Simulation summary

With PBE0-D3(BJ) on r²SCAN+rVV10 geometries, we obtain for the reaction Si-C + H2O → Si-OH + H-C of one molecule with one Si-C bond in Si40C44H60 model of a-SiC:H at 42 at% H (for a representative 1.86 Å bond between the Si under attack (bound to 1 H, 3 C) and the leaving-group C (bound to 4 Si, at 95°, 104° and 109° to the bond)) (remark: the same calculation in r2SCAN+rVV10 missed its lab check on reaction energies; the glass is a bond-switching model) an energy change on reaction, starting from the free gas and the gas-free glass (negative when favoured) of 0.70 eV.
Calculations on the reaction NH2* + MeSH → SMe* + NH3 (MeSH = methanethiol) on amorphous Si3N4, surface groups: 4.3 NH2/nm² + 4.3 NH/nm² (1.16 nm² supercell) with ωB97M-V//r²SCAN+rVV10 (remark: not checked against measurements; its edge-sharing tetrahedra may be unusually reactive; one patch of a glass that a learned potential made; the slab has a lower form) yield an E(adsorbed products) − E(separated reactants) of -0.60 eV, a reaction energy to the fully separated products, referenced to the separated reactants of -0.03 eV and a reaction energy for desorption of the gaseous product of 0.57 eV.
Calculations on the reaction RuO(PhEt)* → RuO* + PhEt* on Ru(10-11) (PhEt: ethylbenzene) with rev-vdW-DF2 (remark: this method puts whole depositions too far uphill) yield a reaction energy for separately adsorbed reactants and products of -0.31 eV.
Calculations on the reaction MoCl5 → MoCl4* + Cl* at a full inhibitor layer of butanethiol (bound by BuSH → C4H9S* + H*; 5.1 per nm²), less one molecule per cell, on bare C54-TiSi2(001) (1.57 nm² cell) with optB88-vdW//r²SCAN+rVV10 (remark: not checked against measurements; the slab has a lower form) yield an E(adsorbed products) − E(separated reactants) of -0.93 eV.
With r²SCAN+rVV10//rev-vdW-DF2, we obtain for the reaction CH2N* → CH2* + N* on Rh(111) (remark: not checked against measurements; the slab's lower magnetic state isn't used) a reaction energy for separately adsorbed reactants and products of -0.13 eV.
With optB88-vdW//rev-vdW-DF2, we obtain for the reaction Mo((CH3)3CN)2(N(CH3)2)2* → Mo((CH3)3CN)(N(CH3)2)2* + (CH3)3CN* on Si-terminated tetragonal MoSi2(112) (remark: this method puts whole depositions too far uphill) a reaction energy for separately adsorbed reactants and products of -1.66 eV.
Calculations on the etch step *CuCl + *Cl → CuCl2(g) (the Cu is an adatom, and takes Cl from the terrace) on Cu(111) bearing 4.6 terrace Cl per nm² (0.88 nm² surface cell) with RPBE//r²SCAN+rVV10 (remark: not checked against measurements; its electronic state is in doubt; the open-shell product is less sure) yield an energy of reaction with the products at infinite separation of 1.30 eV and a desorption energy of the gaseous reaction product of 1.78 eV.
With r²SCAN+rVV10, we obtain for the reaction Ru(tmm)(CO)3 → Ru(tmm)(CO)2* + CO (Ru(tmm)(CO)3 = tricarbonyl(trimethylenemethane)ruthenium) on TiN(111) covered by a complete O layer continuing the N sublattice, with H on one third of the O atoms (0.93 nm² supercell) (remark: not checked against measurements) an E(adsorbed products) − E(separated reactants) of 0.26 eV, a reaction energy to the fully separated products, referenced to the separated reactants of 0.51 eV and a reaction energy for desorption of the gaseous product of 0.25 eV.
Calculations on loss of one H from SiHOC(CH3)(CHC(CH3)(O))* to form SiOC(CH3)(CHC(CH3)(O))* and H* on mixed Ni/Si-terminated NiSi(111) with rev-vdW-DF2 (remark: not checked against measurements; the surface itself rearranges) yield a reaction energy for separately adsorbed reactants and products of -0.33 eV.
Calculations on the reaction C=C + H2O → C(OH)-CH of one molecule with one C=C bond in hydrogenated amorphous carbon (a-C:H) with 36% H (modelled as C96H54) (at one 1.34 Å bond picked as typical, with the attacked C bonded to 1 H and 2 C, and the double bond's other C to 3 C at angles of 117° and 126° to the bond) with r²SCAN on r²SCAN+rVV10 geometries (remark: the same calculation in r2SCAN+rVV10 missed its lab check on reaction energies; the glass is a bond-switching model) yield an energy change on reaction, starting from the free gas and the gas-free glass (negative when favoured) of 1.07 eV.
With rev-vdW-DF2, we obtain for the reaction cyclo[CH(SiCl3)CHCHCHCH]* → cyclo[CH(SiCl2)CHCHCHCH]* + Cl* on Co/Si-terminated CoSi(100) (remark: not checked against measurements) a reaction energy for separately adsorbed reactants and products of -1.14 eV.
Calculations on decomposition of adsorbed SiCl(CH3)2 to adsorbed SiClCH3 and adsorbed CH3 on the Ni(111) surface with rev-vdW-DF2 (remark: not checked against measurements) yield a reaction energy for separately adsorbed reactants and products of -0.07 eV.